[HSEsol] half-Heusler LiMgP [F-43m]: net magnetic moment μ = 0.0 μB/atom
[r²SCAN+rVV10] Bi3O4Cl [P4/mmm]: computed energy gap = 1.2 eV [expt.: Bi3O4Cl (phase not stated): optical gap = 2.79 eV (powder)]